DFT results

* Al4NP2As (space group P-4m2): PET-OMat-S (machine-learned potential) lowest zone-centre optic mode frequency (negative when imaginary) 86.68 cm⁻¹, directionally averaged lattice thermal conductivity κL at 300 K 18.77 W/(m·K), lattice thermal conductivity perpendicular to the c axis at 300 K 22.30 W/(m·K), c-axis lattice thermal conductivity at 300 K 11.72 W/(m·K), average lattice thermal conductivity of the isotopically pure crystal at 300 K 18.78 W/(m·K)
* HfS2 (space group R-3m): HSE06+D3 volume per atom 23.2 A^3/atom